First-principles data

Q: What does DFT (PBEsol) give for a Zn_Pd center in cubic NpPd₃ (substituted fraction x = 1/24)?
A: The D(E) averaged from about 0.4 eV below to about 0.4 eV above EF is 1.777 states/eV per atom, the net spin magnetisation per cell is 0.000 Bohr magnetons and the largest local spin magnetic moment μ_spin is 3.260 Bohr magnetons.

Q: What does OFR2 give for the NiSn₂ (0 1 0) surface [Pnma] (film thickness 8.0 Å) (remark: doubtful: it includes the strain energy of another functional's geometry)?
A: The surface formation energy is 0.92 J/m^2.

Task: estimate the DFT (PBEsol) result for Ta₂Mo₃ [P4/mmm].
Answer: V/N 16.1 Å³/atom

As measured, H4NI (P4/nmm) has a = 4.315 Å (tetragonal CsCl type, below -42 C).
Q: What does r2SCAN+D3(BJ) give for H4NI [P4/nmm]?
A: The unit-cell edge length a is 6.081 Å and the unit-cell parameter c is 4.337 Å.

Q: What does r2SCAN meta-GGA give for Sc2Au2Zn3 [C2/m]?
A: The D(E) averaged from about 0.2 eV below to about 0.2 eV above EF is 0.492 states/eV per atom.

Task: estimate the DFT (PBEsol) result for the HfTi₃Bi₂P₂ (112̄0) surface [P3m1] (film thickness 7.3 Å).
Answer: E_vac − EF 4.20 eV

Task: estimate the HSE06 hybrid DFT result for Hf₂TiNi [P4/mmm].
Answer: D(E) averaged from about 0.2 eV below to about 0.2 eV above EF 0.836 states/eV per atom and average band velocity magnitude at EF 3.195 10⁵ m/s

Q: What does BEEF-vdW give for Ca₈Ga₂Si [C2/m]?
A: The D(E) averaged from about 0.4 eV below to about 0.4 eV above EF is 0.614 states/eV per atom.

Task: estimate the DFT (PBEsol) result for the Mg₂Cd₂Se₃Te (112̄0) surface [R3m] (film thickness 8.7 Å).
Answer: E_vac − E_VBM 5.70 eV

Q: What does DFT (PBEsol) give for an Au_Pd center in Zr₂PtPdAl₂ [P6̄m2] (substituted fraction x = 1/6) (remark: doubtful)?
A: The energy of substitution is 0.28 eV.

Task: estimate the optB88-vdW result for a neutral Va_O center (site 5 of 6) in Bi₄V₂O₁₁ [P1̄] (34-atom host supercell, chemical potentials taken from the elemental phases) (remark: doubtful: it includes the strain energy of another functional's geometry).
Answer: formation enthalpy 4.81 eV

Task: estimate the HSE06 hybrid DFT result for K₂SrBe₂F₈ [R3̄m].
Answer: calculated largest energy gap near the Fermi level 9.497 eV and calculated occupied-unoccupied gap 9.497 eV